First-principles data

fergusonite LuNbO4 (space group C2/c), (110) surface, 9.3 Å film / DFT (PBEsol) / specific surface energy: 1.14 J/m²
Ag₂TeI₄ (space group I4/m), P substituting for Te (P_{Te}), 1/4 substitution / HSE06 hybrid DFT / theoretical max. energy gap near E_F: 1.674 eV / theoretical HOMO-LUMO energy gap ΔE_HL: 1.674 eV / net magnetic moment of the simulation cell (spin only): 1 μB / maximum local spin moment: 0.388 μB
cadmium oxide (CdO) (space group P6₃/mmc), (0001) surface, t_film = 7.1 Å / HSE12 (remark: doubtful: this k-mesh is coarse for a metal) / valence band maximum below the vacuum level: 6.19 eV
MgScZr₂ (space group P4mm), (110) surface, t_film = 6.7 Å / HSE06 hybrid DFT / theoretical energy band gap: 0.00 eV
HfSnS₂Te₂ (space group P3m1) / HSE06+D3(BJ) / DOS within ~0.4 eV of E_F: 0.123 states/eV per atom
Ti₃NbN (space group R-3m) / HSE06 hybrid DFT / DOS within ~0.4 eV of E_F: 0.446 states/eV per atom
Ti₅Cu (space group Cmmm), (100) surface, t_film = 8.0 Å / r2SCAN meta-GGA / DOS within ~0.2 eV of E_F: 1.404 states/eV per atom
Sc₆AlSn (space group P4/mmm), neutral Al on the Sn site (Al_{Sn}), supercell size: 32 atoms / r2SCAN meta-GGA / avg. 1NN radial relaxation around the defect (+ outward, − inward): -0.047 Å / greatest distance moved by any host atom: 0.076 Å
FrCuF₃ (space group I4/mcm) / vdW-DF2 / heat of formation: -2.29 eV/atom
Cd₃ZnSe₃Te (space group Pm), In substituting for Zn (In_{Zn}), 1/4 substitution / PET-OMat-S (machine-learned potential) / substitution energy: 0.60 eV
La₂Y₂Al₃Ga (space group P-4m2) / HSE06 hybrid DFT (remark: doubtful: it includes the strain energy of another functional's geometry) / mixing enthalpy with respect to Fm-3m LaYAl₂ and Fm-3m LaYGa₂: 4.183 meV/atom
AgP2F12 (space group P-1) / PET-MAD-S 1.6 (machine-learned potential) (remark: doubtful: it includes the strain energy of another functional's geometry) / heat of formation: -2.47 eV/atom